the gas-phase reaction Hf(N(CH3)2)3Cp + SiH3OH → Hf(N(CH3)2)2(OSiH3)Cp + HN(CH3)2 (second reactant: a molecular model of a lone silanol, in its smallest model; surface modeled: silica) was studied in PBE0-D3(BJ)//ωB97X-D3(BJ) (remark: not checked against measurements), where its enthalpy of activation at 298 K (singlet pathway, from separated reactants) equals -28.5 kJ/mol.
Within DFT-HSE06, Cr$_{\mathrm{Si}}$ in α-quartz SiO$_{2}$ (net spin moment: 1 μB for charge +1, 2 μB for charge 0) (remark: such barriers missed their lab check, and real ones can be far lower) is found to have a classical barrier for hole capture at charge state 0 (configuration-coordinate diagram) of 0.06 eV and a ΔE$_{b}$ for h⁺ capture (Marcus), initial charge state 0 of 0.04 eV.
Within transition-state theory on PBEsol with r²SCAN+rVV10's prefactor, a single Cu adatom at a close-packed step, with Ge in every second site of its edge, of Cu(100) (remark: the same calculation in r2SCAN+rVV10 missed its lab check on barriers; the added element's arrangement is assumed; the prefactor is assumed, and may be tenfold off) is found to have an exchange rate per path for step descent at 25 °C of 1.1e+07 s⁻¹, an exchange rate per path for step descent at 100 °C of 1.4e+08 s⁻¹, an exchange rate per path for step descent at 250 °C of 2.6e+09 s⁻¹ and an exchange rate per path for step descent at 400 °C of 1.3e+10 s⁻¹.
a N monomer on bare AlN(10-10) was studied in transition-state theory on r²SCAN+rVV10 (remark: this method missed its lab check on barriers; assumes that the spin changes freely along the path), where its surface-diffusion hop rate per path, lowest-barrier direction, 25 °C equals 4.8e-15 s⁻¹, its surface-diffusion hop rate per path, lowest-barrier direction, 100 °C equals 1.7e-09 s⁻¹, its surface-diffusion hop rate per path, lowest-barrier direction, 250 °C equals 0.0037 s⁻¹ and its surface-diffusion hop rate per path, lowest-barrier direction, 400 °C equals 12 s⁻¹.
An In atom (bonded to 6 O at 2.08 to 2.54 Å) in amorphous In-Ga-Zn oxide (In:Ga:Zn = 5:1:3) (defect-free, quenched sample 3) was studied in r²SCAN with semicore states (remark: such values missed their lab check, which had only other elements; a learned potential made the glass), where its ¹¹⁵In quadrupolar coupling constant C_Q equals 291 MHz.
Within r²SCAN+rVV10, Au cluster with 3 atoms on Al(111) (most favorable lying-down configuration) is found to have a shortest Au-Au bond length in the cluster of 2.86 Å, a shortest distance to a surface Al atom of 2.49 Å, a total Hirshfeld spin moment of the cluster of 0.0 μ_B and a metal–support adhesion energy of the whole cluster, with the free cluster held in its adsorbed shape (positive if bound) of 8.01 eV.
Within r²SCAN+rVV10, an O atom (bonded to H and C, and to Si of the surface) of intact adsorbed MeOH on clean Si(100)-p(2×2) surface with asymmetric dimers (coverage = 0.85/nm2) is found to have a d_O-H of 0.97 Å, a d_O-C of 1.47 Å, an interatomic distance of the O-Si bond (adsorbate to substrate) of 1.90 Å and a Δz above the uppermost heavy atom of the adsorbate-free surface of 1.3 Å.
*RuO$_{3}$ → *RuO$_{2}$ + *O on Ru(0001) predosed with silicon to 15.7 atoms nm⁻² (1.02 nm² of surface per periodic cell) was studied in optB88-vdW//rev-vdW-DF2 (remark: the same calculation in rev-vdW-DF2 missed its lab check on clean surfaces' barriers; the barrier may be far too high, as the path may not begin at the reactant's lowest pose; the layer is metastable; only an estimate, as no saddle converged), where its reverse activation energy relative to the separately adsorbed products equals 1.46 eV, its energy of the activated complex relative to the reactant in the gas phase equals -5.63 eV and its ΔΔE_TS (covered − clean, each vs. gas phase) equals -1.09 eV.
the reaction Al(C2H5)3* → Al(C2H5)2* + C2H5* on Al-terminated θ-CuAl2(001) precovered with 15.7 Al per nm² (1.46 nm² cell) was studied in harmonic transition-state theory on rev-vdW-DF2 (remark: this method missed its lab check on clean surfaces' barriers; the surface itself rearranges; no saddle, as the path falls straight to the products; may be too fast, as any rise to the separated fragments isn't counted), where its 200 °C forward rate constant, log10(k/s⁻¹) equals 12.2, its 300 °C forward rate constant, log10(k/s⁻¹) equals 12.3, its 400 °C forward rate constant, log10(k/s⁻¹) equals 12.3 and its log10 of the reaction probability per gas-surface collision at 300 °C equals 0.0.
H atom elimination from B(O)H upon gas-phase electron capture to leave the BO⁻ anion was studied in PBE0-D3(BJ)//ωB97X-D3(BJ) (remark: not checked against measurements), where its thermodynamic threshold energy at 0 K equals 2.22 eV.
The removal of one surface atom as SiCl4(g) on initially bare β-Si$_{3}$N$_{4}$(10-10) surface after substitution of 3 Cl for each of 4.5 N atoms per nm² (simulation cell with a 1.32 nm² cross-section parallel to the surface) was studied in rev-vdW-DF2//r²SCAN+rVV10 (remark: not checked against measurements; a rebuilt layer, which a real surface needn't reach; an upper bound), where its E$_{removal}$ (easiest site found, any ligands from the surface) equals 4.85 eV.
Within r²SCAN+rVV10 with PBEsol's Born charges and ε∞, the perovskite modification of NdInO$_{3}$ (SG Pnma, relaxed to σ$_{ij}$ = 0, pseudocubic a ≤ b ≤ c, one domain, 0 K, fixed strain) (remark: not checked against measurements) is found to have a large-signal permittivity along a over ±1 MV/cm of 23.5, an induced dipole moment per unit volume along a at 1 MV/cm of 2.00 μC/cm² and an energy stored per unit volume at 1 MV/cm in the a direction of 0.99 J/cm³.